Computed values

We ran PBE+D3(BJ) on Sb on the Se site (site 1 of 3) in TiMoSSe₃ (space group P3m1) (1 of 12 replaced) and found that its unit cell dimension a is 3.278 angstrom, its length of lattice vector c is 12.73 angstrom, its average distance from the dopant site to its 3 nearest neighbors is 2.918 angstrom and its relative change in mean atomic volume is 0.476 %. We ran GGA-PBEsol on Pt on the Co site (site 3 of 3) in Co₃NiB₂ (space group Cmmm) (doped with 5.56% platinum) and found that its unit cell dimension a is 4.200 angstrom, its lattice parameter b is 6.987 angstrom, its length of lattice vector c is 7.006 angstrom, its average distance from the dopant site to its 15 nearest neighbors is 2.507 angstrom and its relative change in mean atomic volume is 1.924 %. We ran GGA-PBEsol on Sb substituting for Ge in ThNi2Ge2 (space group I4/mmm) (under +0.75% of biaxial strain in the (001) plane (on the ordered crystal's own axes), 1 in 10) and found that its unit cell dimension a is 4.165 angstrom, its length of lattice vector c is 9.643 angstrom, its average distance from the dopant site to its 5 nearest neighbors is 2.585 angstrom and its relative change in mean atomic volume is 1.266 %. When δ-SnAu (space group P63/mmc) is calculated with GGA-PBE, the unit cell dimension a is 4.408 angstrom, the length of lattice vector c is 5.659 angstrom, the density is 11.01 g/cm^3, the mean distance to the closest neighbouring atom is 2.871 angstrom and the mean Au–neighbor distance (8 nearest neighbors) is 2.891 angstrom. As measured, it has a = 4.322, c = 5.523 Å (NiAs type, 298 K) and a density of 11.74 g/cm³ (δ, NiAs type).